Simulation summary

Task: estimate the PBEsol on r²SCAN geometries result for interstitial vanadium diffusion in zirconium boride (#191) (remark: not checked against measurements; may not be converged with the cell's size).
Answer: highest saddle-point energy along the V diffusion path relative to bulk V 11.02 eV

Task: estimate the optB86b-vdW on r²SCAN geometries result for Sb_i migration in moly disilicide (#139) (remark: not checked against measurements; may not be converged with the cell's size).
Answer: highest saddle-point energy along the Sb diffusion path relative to bulk Sb 9.90 eV

Q: What does PBEsol on r²SCAN geometries give for Cr_i migration in pentatitanium trisilicide (#193) (remark: not checked against measurements)?
A: The highest saddle-point energy along the Cr diffusion path relative to bulk Cr is 2.47 eV.

Q: What does PBEsol on r²SCAN geometries give for Cr_i migration in hafnium metal (#194) (remark: not checked against measurements)?
A: The highest saddle-point energy along the Cr diffusion path relative to bulk Cr is 2.73 eV.

Q: What does RPBE on r²SCAN geometries give for Rh migration by the interstitial mechanism in Ta (Im-3m) (remark: not checked against measurements)?
A: The highest saddle-point energy along the Rh diffusion path relative to bulk Rh is 2.72 eV.